First-principles data

dicobalt germanide (Co₂Ge) (#62) by DFT-r2SCAN -> number of electrons in occupied 3d states per Co atom 8.0, barycentre of the filled part of the Co 3d band referenced to the Fermi energy -1.94 eV, number of electrons in occupied 4s states per Ge atom 1.4, barycentre of the filled part of the Ge 4s band referenced to the Fermi energy -9.95 eV, number of electrons in occupied 4p states per Ge atom 3.1, barycentre of the filled part of the Ge 4p band referenced to the Fermi energy -4.67 eV
Ca₂Fe₁₂As₇ (#6) by DFT-r2SCAN -> number of electrons in occupied 3d states per Fe atom 6.7, barycentre of the filled part of the Fe 3d band referenced to the Fermi energy -2.97 eV, number of electrons in occupied 4s states per As atom 1.7, barycentre of the filled part of the As 4s band referenced to the Fermi energy -12.40 eV, number of electrons in occupied 4p states per As atom 4.2, barycentre of the filled part of the As 4p band referenced to the Fermi energy -4.53 eV
ordered Mg₁.₅Zn₄.₅Pd (#71) by DFT-r2SCAN -> number of electrons in occupied 4d states per Pd atom 9.6, barycentre of the filled part of the Pd 4d band referenced to the Fermi energy -3.44 eV, number of electrons in occupied 3d states per Zn atom 10, barycentre of the filled part of the Zn 3d band referenced to the Fermi energy -7.73 eV
InAlMoO₆ (#102) by DFT-r2SCAN -> number of electrons in occupied 5s states per In atom 0.5, VBM-referenced center of mass of the occupied In 5s partial DOS -5.60 eV, number of electrons in occupied 5p states per In atom 0.7, VBM-referenced center of mass of the occupied In 5p partial DOS -3.98 eV, number of electrons in occupied 3p states per Al atom 0.6, VBM-referenced center of mass of the occupied Al 3p partial DOS -4.42 eV
Pa₂SeBr₈ (#12) by r²SCAN+rVV10 -> number of electrons in occupied 6d states per Pa atom 2.6, number of electrons in occupied 5f states per Pa atom 1.7, VBM-referenced center of mass of the occupied Pa 5f partial DOS -1.60 eV, number of electrons in occupied 4p states per Se atom 4.2, VBM-referenced center of mass of the occupied Se 4p partial DOS -1.16 eV, number of electrons in occupied 4p states per Br atom 5.1
CaSnSi₄O₁₀ (#130) by DFT-r2SCAN -> number of electrons in occupied 5s states per Sn atom 1.7, VBM-referenced center of mass of the occupied Sn 5s partial DOS -3.26 eV, number of electrons in occupied 5p states per Sn atom 1.1, VBM-referenced center of mass of the occupied Sn 5p partial DOS -3.56 eV, number of electrons in occupied 3p states per Si atom 0.9, VBM-referenced center of mass of the occupied Si 3p partial DOS -6.20 eV
Y₂CoRuSi₂ (#115) by DFT-r2SCAN -> number of electrons in occupied 3p states per Si atom 3.0, barycentre of the filled part of the Si 3p band referenced to the Fermi energy -3.23 eV
InCrVF₆ (#149) by r²SCAN+U -> number of electrons in occupied 5s states per In atom 1.9, VBM-referenced center of mass of the occupied In 5s partial DOS -2.67 eV, number of electrons in occupied 5p states per In atom 0.3, VBM-referenced center of mass of the occupied In 5p partial DOS -6.45 eV, number of electrons in occupied 3d states per Cr atom 3.9, VBM-referenced center of mass of the occupied Cr 3d partial DOS -4.56 eV
Cs₂NaAu₃(CN)₆ (#194) by DFT-r2SCAN -> number of electrons in occupied 5p states per Cs atom 6.0, VBM-referenced center of mass of the occupied Cs 5p partial DOS -6.92 eV, number of electrons in occupied 5d states per Au atom 9.5, VBM-referenced center of mass of the occupied Au 5d partial DOS -2.55 eV, number of electrons in occupied 2p states per C atom 2.6, VBM-referenced center of mass of the occupied C 2p partial DOS -3.57 eV
Cu2CrTe4 (I-42m) by r²SCAN+rVV10 -> number of electrons in occupied 3d states per Cu atom 9.7, barycentre of the filled part of the Cu 3d band referenced to the Fermi energy -2.99 eV, number of electrons in occupied 3d states per Cr atom 5.1, barycentre of the filled part of the Cr 3d band referenced to the Fermi energy -2.09 eV, number of electrons in occupied 5s states per Te atom 1.9, barycentre of the filled part of the Te 5s band referenced to the Fermi energy -11.14 eV
Ni₂PtSn (#123) by DFT-r2SCAN -> number of electrons in occupied 3d states per Ni atom 8.9, barycentre of the filled part of the Ni 3d band referenced to the Fermi energy -1.61 eV, number of electrons in occupied 5d states per Pt atom 9.1, barycentre of the filled part of the Pt 5d band referenced to the Fermi energy -3.80 eV, number of electrons in occupied 5s states per Sn atom 1.4, barycentre of the filled part of the Sn 5s band referenced to the Fermi energy -8.46 eV
PdAg₆Zn₁₀ (#162) by DFT-r2SCAN -> number of electrons in occupied 4d states per Pd atom 9.6, barycentre of the filled part of the Pd 4d band referenced to the Fermi energy -2.81 eV, number of electrons in occupied 4d states per Ag atom 9.9, barycentre of the filled part of the Ag 4d band referenced to the Fermi energy -5.41 eV, number of electrons in occupied 3d states per Zn atom 10, barycentre of the filled part of the Zn 3d band referenced to the Fermi energy -7.65 eV